Simulation summary

Task: estimate the r2SCAN meta-GGA result for CrB-type YGe (space group Cmcm, #63).
Answer: E_form -1.0 eV per atom